Calculated properties

| crystal | case | functional | remark | ground-state IAO charge of O [e] |
|---|---|---|---|---|
| amorphous Al$_2$O$_3$ on an amorphous SiO$_2$ substrate | O atom (bonded to 1 Si at 1.60 Å and 1 Al at 1.76 Å with an angle of 131°; 5.1 Å from the defect's centre; 0.5 Å into the amorphous Al2O3 from the interface) at an O vacancy (charge 0; 2.6 Å into the amorphous Al2O3 from the interface) in a stack | HSE06 hybrid DFT | one small model of the interface | -0.93 |